Calculated properties

Ti4Ag7Au (space group I4mm)
functional: AM05
remark: doubtful: it includes the strain energy of another functional's geometry
mixing enthalpy with respect to P4/nmm TiAg2 and P4/nmm TiAu2: 18.49 meV atom⁻¹